According to r²SCAN with HSE06 band edges, Nb on Sn's site in CdSnF6 (R-3) (remark: further charges may be stable) has a donor ionization energy (0/+) of 0.65 eV.
According to r²SCAN with spin–orbit coupling, V2Pd3 (No. 139) has an anisotropy constant K of 0.057 MJ/m³ and a magnetic anisotropy energy (MAE) of 0.013 meV per magnetic atom.
According to HSE06, Ba5Bi3 (No. 193) has a theoretical band-gap energy of 0.54 eV.
According to DD-RSH-CAM, V_Si in Ge5Si11 (No. 8) (position 2a, x/a = 1.0, y/b = 0, z/c = 0.5) (remark: further charges may be stable) has an acceptor ionization energy (-/0) of 0.50 eV and a (-/0) CTL below the CBM of 0.48 eV.
At the r²SCAN+rVV10 level, AuGaBr5 (No. 15) shows a V_zz at the Au nucleus of -12.4 ×10²¹ V/m², an EFG asymmetry parameter η at the Au site of 0.97, a magnitude of the Au quadrupole coupling constant of 164 MHz and a highest NQR transition frequency for Au of 94.2 MHz.
At the r²SCAN+rVV10 level, La3AuO (No. 63) shows a distance to the convex hull of 33 meV per atom, a density of states at the Fermi level of 0.60 per eV per atom and an unenhanced Sommerfeld coefficient γ of 7.05 mJ/(mol K²).
At the r2SCAN level, CaHgP2O7 (P-1) shows a V_zz at the Hg nucleus of 15.7 ×10²¹ V/m² and an EFG asymmetry parameter η at the Hg site of 0.81.
At the r2SCAN level, Fr2AlF6 (No. 225) shows a F-site μ_spin magnitude (incl. SOC) of 0.14 μB.